{"compound": "CuOsZr2", "space_group": "P4/mmm", "system": "(110) slab, 4.6 Å thick layer", "method": "PBE", "surface energy σ [J/m²]": 1.54}